Formula; Space group; Case; Functional; Remark; Base-10 logarithm of the mass-action constant for pair formation at 100 °C (dilute solution, concentrations per host atom); Base-10 logarithm of the mass-action constant for pair formation at 400 °C (dilute solution, concentrations per host atom)
copper; Fm-3m; pair of substitutional nickel (replacing copper) and interstitial boron atoms, periodic simulation cell of 108 sites; r2SCAN; "not checked against measurements; the lone B has another site of nearly the same energy; only an order of magnitude, with no vibrational entropy"; 7.1; 4.3